First-principles data

compound	space group	system	method	remark	result	experiment
AlIn$_2$Cu$_3$O$_6$	C2/m, #12	-	HSE	-	theoretical smallest direct gap 2.177 eV	-
Au$_4$NaKRb$_2$Se$_2$S$_2$	Imm2, #44	-	rSCAN	doubtful: it includes the strain energy of another functional's geometry	energy of mixing from RbKAu2SeS and RbNaAu2SeS in the Amm2 structure 3.955 meV/atom	-
zinc orthotitanate	Fd$\bar{3}$m, #227	fixed Zn$_2$HfO$_4$ cell	vdW-DF3-opt2	-	theoretical band gap 3.00 eV	unstrained Zn2TiO4 (cubic inverse spinel, Fd-3m): optical gap = 3.56 eV (direct Tauc plot, phase assigned within multiphase powder, diffuse reflectance Tauc plot)
Ca2AuO2Br	R-3m	-4.5% biaxial strain in the (0001) plane, other dimensions held	AM05	-	energy relative to the unstrained cell 40.24 meV/atom; mean in-plane stress, positive in tension -7.810 GPa	-
Cd5S4Te	I-4	-	PET-OMat-S+D3(BJ) (machine-learned potential)	-	bulk modulus 54 GPa	-
Nb$_3$Te$_2$	I4/mmm, #139	(001) biaxial strain, ε = +2%	r2SCAN+D3(BJ)	-	strain normal to the (001) plane -1.153 %	-
ZnV$_3$	P4/mmm, #123	-	AM05	-	lowest optical phonon at the zone centre (negative if imaginary) 180.9 cm⁻¹	-
B$_3$As$_2$Sb	Imm2, #44	+3% [010] uniaxial strain, lateral dimensions fixed	r²SCAN	-	energy relative to the unstrained cell 11.81 meV/atom; uniaxial stress, positive in tension 8.140 GPa	-